When a Ni dopant on a Zn site in zinc oxide (ZnO) (charge +1, spin 3/2, about C3v symmetry, nucleus: Zn with 4 O at 1.95 to 2.03 Å, 3.25 Å from the atom with the most spin, mean of 6 alike) is calculated with HSE06 hybrid DFT (remark: the isotropic part lacks core polarization), the ⁶⁷Zn A-tensor principal value closest to zero is -0.41 MHz, the intermediate-magnitude principal value of the ⁶⁷Zn hyperfine tensor is -0.89 MHz and the zinc-67 hyperfine interaction along the principal axis of strongest coupling is -1.35 MHz. When the gas-phase dissociative ionization e⁻ + GeH3(NiPr2) → GeH3⁺ + NiPr2 + 2 e⁻ is calculated with ωB97M-V//ωB97X-D3(BJ) (remark: not checked against measurements), the E_th (thermochemical, 0 K) is 10.81 eV. When gaseous TaH2F2⁻ (singlet, anion of: difluorodihydridotantalum) is calculated with B2GP-PLYP-D3(BJ)//ωB97X-D3(BJ) (remark: a ground state's spin is unsure), the singlet–triplet splitting ΔE_ST (triplet minus singlet, no ZPE) is 0.19 eV. We ran harmonic transition-state theory on r2SCAN+rVV10//rev-vdW-DF2 on the reaction Mo(PhMe)* + O* → Mo(cyclo[C(CH2)CHCHCHCHCH])* + OH* on Mo(110) (remark: the same calculation in rev-vdW-DF2 missed its lab check on barriers; the barrier may be far too high, as the path may not begin at the reactant's lowest pose) and found that its 200 °C forward rate constant per site at unit coverages, log10(k/s⁻¹) is -8.1, its 300 °C forward rate constant per site at unit coverages, log10(k/s⁻¹) is -4.5, its 400 °C forward rate constant per site at unit coverages, log10(k/s⁻¹) is -1.9 and its common logarithm of the rate constant of the back reaction in s⁻¹ per site, at 300 °C and unit coverages is -1.7.